Simulation summary

crystal & method & remark & adatom-surface atom exchange rate per path at 25 °C [s⁻¹] & adatom-surface atom exchange rate per path at 100 °C [s⁻¹] & adatom-surface atom exchange rate per path at 250 °C [s⁻¹] & adatom-surface atom exchange rate per path at 400 °C [s⁻¹] \\
\hline
isolated Nb adatom on Cu(100) & transition-state theory on RPBE with r2SCAN+rVV10's prefactor & the same calculation in r2SCAN+rVV10 missed its lab check on barriers; the prefactor is assumed, and may be tenfold off & 1600 & 110000 & 1.5e+07 & 2.3e+08 \\
isolated V adatom on Au(100) & transition-state theory on PBEsol with r2SCAN+rVV10's prefactor & the same calculation in r2SCAN+rVV10 missed its lab check on barriers; the prefactor is assumed, and may be tenfold off & 1.1e+09 & 6.2e+09 & 4.3e+10 & 1.3e+11 \\